[HSE06 hybrid DFT] C17H18N2O3 in #2: computed band gap = 3.2 eV
[HSE06 hybrid DFT] MoTaSr2O6 in #14: computed band gap = 1.9 eV